First-principles data

formula	system	theory	average distance between the defect C atom and 3 neighboring N atoms [Å]	average distance between the defect Si atom and 3 neighboring N atoms [Å]
cubic boron nitride	Si_{B}–C_{B}, charge 0, Cs symmetry	PBEsol at r²SCAN's lattice	1.494	1.702